DFT results

TiGeO4 (No. 119), biaxially strained by +1% in the (001) plane by LDA → strain energy per atom 2.046 meV/atom, half-trace of the in-plane stress tensor (compression negative) 2.938 GPa
InGa3N4 (R3m), +2.25% shear strain between [1-100] and [11-20] by r2SCAN+D4 → strain energy per atom 2.029 meV/atom, shear stress 2.356 GPa
ordered Sn0.25Ge1.75C (No. 156), -0.5% uniaxial strain parallel to [11-20] by PET-MAD-S 1.6 (machine-learned potential) → strain energy per atom 0.196 meV/atom, tension-positive uniaxial stress -0.872 GPa
LiScC (No. 216), +2% uniaxial strain parallel to [111] by SCAN → strain energy per atom 1.814 meV/atom, tension-positive uniaxial stress 2.558 GPa
Sc2ZrPdPt2 (No. 15), biaxially strained by -1% in the (001) plane by SevenNet-0 (machine-learned potential) → strain energy per atom 1.839 meV/atom, half-trace of the in-plane stress tensor (compression negative) -1.538 GPa
RuCoAl (No. 63), biaxially strained by +1.6% in the (001) plane by PET-OMat-S (machine-learned potential) → strain energy per atom 7.088 meV/atom, half-trace of the in-plane stress tensor (compression negative) 5.301 GPa
BeCd3S2Se2 (No. 160), +1% biaxial strain parallel to (10-10), zero out-of-plane strain by BEEF-vdW → strain energy per atom 1.450 meV/atom, half-trace of the in-plane stress tensor (compression negative) 1.169 GPa
TeS2 (No. 166), biaxially strained by -2% in the (0001) plane by rVV10 → strain energy per atom 6.678 meV/atom, half-trace of the in-plane stress tensor (compression negative) -2.145 GPa
cristobalite-type GeO2 (No. 92), +3% biaxial strain parallel to (110), zero out-of-plane strain by r2SCAN+D3(BJ)-ATM → strain energy per atom 4.101 meV/atom, half-trace of the in-plane stress tensor (compression negative) 1.453 GPa
ordered Hg0.5Zn0.5Te (No. 115), biaxially strained by -3% in the (001) plane by PET-OMat-S (machine-learned potential) → strain energy per atom 8.659 meV/atom, half-trace of the in-plane stress tensor (compression negative) -1.435 GPa
ScAgCd2 (No. 225), biaxially strained by -0.8% in the (111) plane by SevenNet-l3i5 (machine-learned potential) → strain energy per atom 0.911 meV/atom, half-trace of the in-plane stress tensor (compression negative) -0.905 GPa
InGaAl2N4 (No. 82), +3% biaxial strain parallel to (001), zero out-of-plane strain by GGA-PBEsol → strain energy per atom 23.74 meV/atom, half-trace of the in-plane stress tensor (compression negative) 10.53 GPa
2H-SiC, +3% shear deformation between [1-100] and [0001] by GFN1-xTB (tight binding) → strain energy per atom 3.410 meV/atom, shear stress 3.213 GPa
CaWO4 (No. 88), -3% uniaxial strain parallel to [001] by GGA-PBEsol → strain energy per atom 4.201 meV/atom, tension-positive uniaxial stress -3.587 GPa
MgCd3S4 (P-43m), -2.4% biaxial strain in the (001) plane, other dimensions held by GGA-PBEsol → strain energy per atom 11.61 meV/atom, half-trace of the in-plane stress tensor (compression negative) -3.378 GPa
layered LiNbO2, biaxially strained by +2% in the (10-10) plane by SOGGA → strain energy per atom 7.568 meV/atom, half-trace of the in-plane stress tensor (compression negative) 6.769 GPa
VIr2Zn (No. 123), biaxially strained by +2% in the (001) plane by r²SCAN (remark: doubtful) → strain energy per atom 10.09 meV/atom
wurtzite Si0.5Ge0.5 (No. 186), biaxially strained by +1.2% in the (0001) plane by r²SCAN → strain energy per atom 3.877 meV/atom, half-trace of the in-plane stress tensor (compression negative) 2.513 GPa
Sr3PbSe4 (No. 123), +1% biaxial strain parallel to (001), zero out-of-plane strain by r2SCAN+rVV10 → strain energy per atom 2.363 meV/atom, half-trace of the in-plane stress tensor (compression negative) 1.225 GPa
InAl2BN4 (No. 111), biaxially strained by +1% in the (001) plane by PBEsol+D3(BJ) → strain energy per atom 2.016 meV/atom, half-trace of the in-plane stress tensor (compression negative) 3.111 GPa
calcite-type GaBO3, -0.8% uniaxial strain parallel to [0001] by GGA-PBEsol → strain energy per atom 0.481 meV/atom, tension-positive uniaxial stress -1.874 GPa
Sr4Te3 (No. 166), -2% uniaxial strain parallel to [11-20] by GGA-PBEsol → strain energy per atom 1.811 meV/atom, tension-positive uniaxial stress -0.740 GPa
r-BN (R3m), +0.75% biaxial strain in the (0001) plane by GFN1-xTB (tight binding) → strain energy per atom 3.417 meV/atom, half-trace of the in-plane stress tensor (compression negative) 7.755 GPa
Cd4MgS4Se (No. 160), biaxially strained by +0.8% in the (11-20) plane by PBEsol+D3 → strain energy per atom 0.844 meV/atom, half-trace of the in-plane stress tensor (compression negative) 0.704 GPa